Computed values

Formula, Symmetry, Functional, Remark, Highest phonon wavenumber at q = 0 (without LO–TO splitting) [cm⁻¹]
triclinic YPSe₄, #2, LDA, without LO-TO splitting, 463